Computed values

CaSc2Te4 in P2/m was studied in r²SCAN+rVV10, where its ρ_calc equals 4.86 g cm⁻³, its decomposition energy ΔE_d (compound minus competing phases) equals 19 meV/atom and its cohesive energy (E_coh) equals 4.49 eV per atom. Within r²SCAN+D4, AgTe5 in Cmcm is found to have a ρ_calc of 7.01 g cm⁻³, a decomposition energy ΔE_d (compound minus competing phases) of 28 meV/atom and a total density of states (TDOS) at E_F of 0.53 per eV per atom.